- reaction Ni(CH2CHCH2)Cp(g) + 2 SiH3CH3(g) → NiSi2(s) + CpH(g) + 3/2 C2H2(g) + 7/2 H2(g) + 2 CH3(g): ωB97M(2) with measured sublimation enthalpies and rev-vdW-DF2's formation energy of the solid (remark: the same calculation in ωB97M-V missed its lab check) ΔH_rxn(298 K) 6.77 eV
- uncovered (100) face of copper, surface Cu atom (bonded to H and 8 Cu, and to Si of the adsorbate; 0.1 Å above the adsorbate-free surface's top heavy atom; one of 2 alike) beside intact adsorbed SiH4, surface coverage 0.99 nm⁻²: PBEsol ΔSCF on r²SCAN+rVV10 geometries (remark: its lab check passed, but had no case like this; at best metastable, as a reacted form is lower) Cu 2p3/2 BE (vs. E_F, one-point calibration to experiment) 933.22 eV, Cu 2p3/2 relative binding energy (substrate line set to zero) 0.40 eV
- rutile TiO2 supercell (16 formula units) with 1 Y substituting for Ti and 1 Cl for O, most stable of the configurations tested, unstressed, monoclinic Cm, axes as in ideal rutile with a ≤ b: DFT-LDA (remark: not checked against measurements; the rutile cell can't hold a distortion that may lower it; its symmetry isn't settled; undoped rutile TiO2 comes out much too soft; includes local shifts around the defects) average polar shift of Ti in the a direction 0.073 Å, mean Ti polar displacement ⟨u_b⟩ 0.073 Å, mean Ti polar displacement ⟨u_c⟩ 0.008 Å
- adsorbed SiHOCH(CH3)2 on Si–Ti-terminated C54-TiSi2(131) (lattice constants ordered a < b < c): RPBE//rev-vdW-DF2 (remark: the same calculation in rev-vdW-DF2 missed its lab check) E_form using CH4, H2O, SiH4 and H2 gases as references 1.15 eV